First-principles data

crystal  system  method  remark  density of states N(E) averaged over approximately E$_F$ ± 0.2 eV [states/eV per atom]
Al$_3$IrLa  (100)-oriented film, approximately 9 Å thick, with In on the outermost Al sites  rMS-RPBEl  doubtful  0.688